First-principles data

Q: What does r2SCAN give for tetragonal sodium lutetium sulfide [I41/amd]?
A: The total magnetic moment per atom is 0.0 Bohr magnetons per atom.

Task: estimate the r2SCAN result for tetragonal SnEr2Sb2 [P4/nmm] (remark: 4f moments left out).
Answer: total magnetic moment per atom 0.0 Bohr magnetons per atom